DFT results

1. MgAl3SiO6(BO3) (space group Pnma): HSE06 theoretical bandgap 6.75 eV
2. scheelite-type RbReO4 (110): r2SCAN+rVV10 E_surf 0.33 J m⁻²
3. rhombohedral Ga3Al2O6(AsO4) (space group R-3), (0001)-oriented surface: band alignment in G0W0 (on r2SCAN's bands) ionization energy (G0W0) 11.22 eV, G0W0 electron affinity of the most stable surface 6.03 eV
4. rhombohedral Pr3SbSe3 (space group R3c): r2SCAN+rVV10 (remark: 4f moments left out) total magnetic moment per atom 0.00 μB per atom
5. rhombohedral perovskite BiAlO3: r2SCAN mass density 8.47 g/cc, cohesive energy Ec 5.14 eV per atom [lab value: density = 8.201 g/cm³ (perovskite, from unit-cell volume)]
6. CaCu3Al2 (space group Cmmm): r2SCAN total magnetic moment per atom 0.00 μB per atom
7. trigonal TaW2 (10-10) (space group P-3m1): r2SCAN E_surf 3.62 J m⁻²
8. orthorhombic La2ReO4Cl2 (space group Cmmm): r2SCAN+rVV10 incompressibility 72 GPa